Computed values

LaTi2S4I (P4/mmm), fixed YTi2S4I cell by PBE => DOS near EF (about ±0.2 eV) 0.525 states/eV per atom
Ruddlesden-Popper Sr2ZrO4 (I4/mmm), +2.4% (001) biaxial strain by PET-MAD-S 1.6 (machine-learned potential) => ΔE vs. the undeformed cell 12.90 meV per atom, average in-plane stress (tensile positive) 5.291 GPa
4H-Ag, +2.4% biaxial strain parallel to (0001), zero out-of-plane strain by PBEsol => DOS near EF (about ±0.2 eV) 0.280 states/eV per atom, mean Fermi velocity ⟨vF⟩ 13.32 10⁵ m/s, average in-plane stress (tensile positive) 5.532 GPa
SnGaSbS4 (I-4m2) by PBEsol => calculated band-gap energy 0.0 eV
ordered Cd0.5Zn0.5Se (Cm), -2.4% biaxial strain parallel to (001), zero out-of-plane strain by PBEsol (remark: doubtful) => ΔE vs. the undeformed cell 12.88 meV per atom
BaSn3O4, sheet by HSE06@PBE (remark: doubtful) => valence band maximum below the vacuum level 3.6 eV
Fe2Co3Ag3 (P4mm), uniaxially strained by +1.5% along [001] by LDA => total magnetic moment per atom 1.2 μ_B/atom
HfZrSe4, sheet, -1.2% uniaxial strain in its plane, at right angles to a shortest lattice vector by PBEsol => ΔE vs. the undeformed cell 1.324 meV per atom, in-plane uniaxial stress (+ tensile, − compressive) -0.819 N/m
InAl2GaAs3Sb (Cm), Cm order with 46% unlike pairs by PBEsol (remark: doubtful: it relaxed to a cell whose proportions differ from the given one's by over 8%) => energy measured from that of the Cm ordering with an unlike-pair fraction of 54% 0.259 meV per atom
Ti2NbVSi4 (Pmmm) by PBE => bulk modulus K 148 GPa
VO2 (I4/mmm) by PBEsol => DOS near EF (about ±0.4 eV) 0.512 states/eV per atom, spin polarisation near the Fermi level 44.72 %, largest on-site spin moment 0.709 μB
B1 PbS by rev-vdW-DF2 => bulk modulus K 57 GPa [expt.: bulk modulus 52.88 GPa (galena, 298 K)]